Simulation summary

Crystal; Symmetry; Theory; Remark; CBM effective mass [m₀]
monoclinic Al₂InB₃SbAs₅; Cm; PBEsol; doubtful: the gap is so narrow that the bands may be inverted; 0.33